Na3SbF6 in R3; RS-DDH; calculated smallest direct gap 7.664 eV